Task: estimate the scalar-relativistic r2SCAN result for an isolated pair of neutral Zn and Sr atoms (lowest electronic state found, spin-unrestricted).
Answer: expectation value of S² (2 Å apart) 2.01, expectation value of S² (2.2 Å apart) 2.01, expectation value of S² (2.4 Å apart) 2.01, expectation value of S² (2.6 Å apart) 2.01, expectation value of S² (2.8 Å apart) 0.00 and expectation value of S² (3 Å apart) 0.00

Task: estimate the scalar-relativistic r2SCAN result for the sulfur–iron neutral-atom pair in isolation (most stable electronic state found within the spin-unrestricted approach).
Answer: expectation value of S² (0.2 Å apart) 0.00, expectation value of S² (0.25 Å apart) 2.01, expectation value of S² (0.3 Å apart) 2.01, expectation value of S² (0.35 Å apart) 2.01, expectation value of S² (0.4 Å apart) 2.00 and expectation value of S² (0.45 Å apart) 0.00

Task: estimate the scalar-relativistic r2SCAN result for the potassium–krypton neutral-atom pair in isolation (most stable electronic state found within the spin-unrestricted approach).
Answer: expectation value of S² (1.2 Å apart) 0.78, expectation value of S² (1.3 Å apart) 0.88, expectation value of S² (1.4 Å apart) 0.76, expectation value of S² (1.5 Å apart) 0.75, expectation value of S² (1.6 Å apart) 0.75 and expectation value of S² (1.8 Å apart) 0.75

Q: What does scalar-relativistic r2SCAN give for the hydrogen–niobium neutral-atom pair in isolation (most stable electronic state found within the spin-unrestricted approach)?
A: The expectation value of S² (1.2 Å apart) is 6.00, the expectation value of S² (1.3 Å apart) is 6.01 and the expectation value of S² (1.4 Å apart) is 6.01.

Task: estimate the scalar-relativistic r2SCAN result for the sulfur–nickel neutral-atom pair in isolation (most stable electronic state found within the spin-unrestricted approach).
Answer: expectation value of S² (1.1 Å apart) 2.01, expectation value of S² (1.2 Å apart) 2.01, expectation value of S² (1.3 Å apart) 2.01, expectation value of S² (1.4 Å apart) 2.01, expectation value of S² (1.5 Å apart) 2.01 and expectation value of S² (1.6 Å apart) 2.01

Q: What does scalar-relativistic r2SCAN give for the nickel–cesium neutral-atom pair in isolation (most stable electronic state found within the spin-unrestricted approach)?
A: The expectation value of S² (2.2 Å apart) is 0.76.

Task: estimate the scalar-relativistic r2SCAN result for the tellurium–gold neutral-atom pair in isolation (most stable electronic state found within the spin-unrestricted approach).
Answer: expectation value of S² (0.4 Å apart) 0.77, expectation value of S² (0.45 Å apart) 0.76, expectation value of S² (0.5 Å apart) 0.76, expectation value of S² (0.6 Å apart) 3.75, expectation value of S² (0.7 Å apart) 0.76 and expectation value of S² (0.8 Å apart) 0.75

Task: estimate the scalar-relativistic r2SCAN result for the beryllium–xenon neutral-atom pair in isolation (most stable electronic state found within the spin-unrestricted approach).
Answer: expectation value of S² (0.125 Å apart) 2.01, expectation value of S² (0.15 Å apart) 2.00, expectation value of S² (0.2 Å apart) 2.00, expectation value of S² (0.25 Å apart) 2.01, expectation value of S² (0.3 Å apart) 2.01 and expectation value of S² (0.35 Å apart) 2.00

Q: What does scalar-relativistic r2SCAN give for an isolated pair of neutral Ne and Ca atoms (lowest electronic state found, spin-unrestricted)?
A: The expectation value of S² (0.9 Å apart) is 0.00, the expectation value of S² (1 Å apart) is 0.00, the expectation value of S² (1.1 Å apart) is 0.00, the expectation value of S² (1.2 Å apart) is 0.00, the expectation value of S² (1.3 Å apart) is 0.00 and the expectation value of S² (1.4 Å apart) is 0.00.

Task: estimate the scalar-relativistic r2SCAN result for the lithium–antimony neutral-atom pair in isolation (most stable electronic state found within the spin-unrestricted approach).
Answer: expectation value of S² (1.4 Å apart) 0.00, expectation value of S² (1.5 Å apart) 0.00, expectation value of S² (1.6 Å apart) 2.01, expectation value of S² (1.8 Å apart) 2.01, expectation value of S² (2 Å apart) 2.01 and expectation value of S² (2.2 Å apart) 2.01

Q: What does scalar-relativistic r2SCAN give for the sodium–zirconium neutral-atom pair in isolation (most stable electronic state found within the spin-unrestricted approach)?
A: The expectation value of S² (0.2 Å apart) is 0.75, the expectation value of S² (0.25 Å apart) is 0.75, the expectation value of S² (0.3 Å apart) is 0.75, the expectation value of S² (0.35 Å apart) is 0.75, the expectation value of S² (0.4 Å apart) is 0.75 and the expectation value of S² (0.45 Å apart) is 0.76.

Task: estimate the scalar-relativistic r2SCAN result for the chlorine–molybdenum neutral-atom pair in isolation (most stable electronic state found within the spin-unrestricted approach).
Answer: expectation value of S² (2 Å apart) 8.76

Task: estimate the scalar-relativistic r2SCAN result for the nitrogen–selenium neutral-atom pair in isolation (most stable electronic state found within the spin-unrestricted approach).
Answer: expectation value of S² (0.125 Å apart) 3.75, expectation value of S² (0.15 Å apart) 3.75, expectation value of S² (0.2 Å apart) 3.75, expectation value of S² (0.25 Å apart) 3.76, expectation value of S² (0.3 Å apart) 3.75 and expectation value of S² (0.35 Å apart) 0.77

Task: estimate the scalar-relativistic r2SCAN result for the hydrogen–nitrogen neutral-atom pair in isolation (most stable electronic state found within the spin-unrestricted approach).
Answer: expectation value of S² (0.6 Å apart) 2.01, expectation value of S² (0.7 Å apart) 2.01, expectation value of S² (0.8 Å apart) 2.01 and expectation value of S² (0.9 Å apart) 2.01

Q: What does scalar-relativistic r2SCAN give for the magnesium–bismuth neutral-atom pair in isolation (most stable electronic state found within the spin-unrestricted approach)?
A: The expectation value of S² (0.6 Å apart) is 0.76, the expectation value of S² (0.7 Å apart) is 0.76, the expectation value of S² (0.8 Å apart) is 0.76, the expectation value of S² (0.9 Å apart) is 0.76, the expectation value of S² (1 Å apart) is 0.76 and the expectation value of S² (1.1 Å apart) is 0.76.

Task: estimate the scalar-relativistic r2SCAN result for the rubidium–palladium neutral-atom pair in isolation (most stable electronic state found within the spin-unrestricted approach).
Answer: expectation value of S² (2.2 Å apart) 0.75 and expectation value of S² (2.4 Å apart) 0.76

Task: estimate the scalar-relativistic r2SCAN result for an isolated pair of neutral Xe atoms (lowest electronic state found, spin-unrestricted).
Answer: expectation value of S² (3.75 Å apart) 0.00 and expectation value of S² (4 Å apart) 0.00

Q: What does scalar-relativistic r2SCAN give for the magnesium–krypton neutral-atom pair in isolation (most stable electronic state found within the spin-unrestricted approach)?
A: The expectation value of S² (1.8 Å apart) is 0.00, the expectation value of S² (2 Å apart) is 0.00, the expectation value of S² (2.2 Å apart) is 0.00, the expectation value of S² (2.4 Å apart) is 0.00, the expectation value of S² (2.6 Å apart) is 0.00 and the expectation value of S² (2.8 Å apart) is 0.00.

Q: What does scalar-relativistic r2SCAN give for an isolated pair of neutral Tl and Pb atoms (lowest electronic state found, spin-unrestricted)?
A: The expectation value of S² (0.45 Å apart) is 0.75, the expectation value of S² (0.5 Å apart) is 0.76, the expectation value of S² (0.6 Å apart) is 3.75, the expectation value of S² (0.7 Å apart) is 0.75, the expectation value of S² (0.8 Å apart) is 0.75 and the expectation value of S² (0.9 Å apart) is 0.75.

Q: What does scalar-relativistic r2SCAN give for an isolated pair of neutral Li and Ni atoms (lowest electronic state found, spin-unrestricted)?
A: The expectation value of S² (0.07 Å apart) is 0.76, the expectation value of S² (0.1 Å apart) is 0.76, the expectation value of S² (0.125 Å apart) is 0.76, the expectation value of S² (0.15 Å apart) is 0.76, the expectation value of S² (0.2 Å apart) is 0.76 and the expectation value of S² (0.25 Å apart) is 0.75.

Task: estimate the scalar-relativistic r2SCAN result for the sulfur–technetium neutral-atom pair in isolation (most stable electronic state found within the spin-unrestricted approach).
Answer: expectation value of S² (0.6 Å apart) 3.75, expectation value of S² (0.7 Å apart) 0.75, expectation value of S² (0.8 Å apart) 3.76, expectation value of S² (0.9 Å apart) 3.76, expectation value of S² (1 Å apart) 0.76 and expectation value of S² (1.1 Å apart) 0.77

Q: What does scalar-relativistic r2SCAN give for the magnesium–chromium neutral-atom pair in isolation (most stable electronic state found within the spin-unrestricted approach)?
A: The expectation value of S² (1 Å apart) is 6.01, the expectation value of S² (1.1 Å apart) is 6.03, the expectation value of S² (1.2 Å apart) is 2.35, the expectation value of S² (1.3 Å apart) is 6.36, the expectation value of S² (1.4 Å apart) is 6.45 and the expectation value of S² (1.5 Å apart) is 6.54.

Task: estimate the scalar-relativistic r2SCAN result for the krypton–technetium neutral-atom pair in isolation (most stable electronic state found within the spin-unrestricted approach).
Answer: expectation value of S² (1.3 Å apart) 3.76, expectation value of S² (1.4 Å apart) 3.76, expectation value of S² (1.5 Å apart) 3.77, expectation value of S² (1.6 Å apart) 3.77, expectation value of S² (1.8 Å apart) 3.77 and expectation value of S² (2 Å apart) 3.77

Task: estimate the scalar-relativistic r2SCAN result for the zirconium–cesium neutral-atom pair in isolation (most stable electronic state found within the spin-unrestricted approach).
Answer: expectation value of S² (1.4 Å apart) 8.77, expectation value of S² (1.5 Å apart) 8.76, expectation value of S² (1.6 Å apart) 8.76, expectation value of S² (1.8 Å apart) 3.77, expectation value of S² (2 Å apart) 3.78 and expectation value of S² (2.2 Å apart) 3.78